DFT results

Calculations on boundary diffusion of Sb in fcc Rh along the Σ11 (113)[1-10] symmetric tilt boundary with RPBE (remark: the same calculation in r2SCAN missed its lab check) yield a Q along [1-10] (formation + migration) of 2.04 eV, a Q along [33-2] (formation + migration) of 2.82 eV, an activation energy in the easiest direction minus the bulk value of -1.07 eV and a ΔQ + E_seg for the direction of lowest activation energy, with ΔQ = Qgb − Q_bulk of -1.37 eV.